Simulation summary

He trapped at a vacancy of Ti in Ti2N [P42/mnm] (He next to 3 N) was studied in r²SCAN+rVV10 on rescaled r²SCAN geometries (remark: not checked against measurements), where its Eb of interstitial He to the vacancy (no ZPE, Eb > 0 for attraction) equals 1.92 eV and its trapping energy of interstitial helium at the vacancy (positive if trapping is favourable, including r2SCAN zero-point energy) equals 1.90 eV.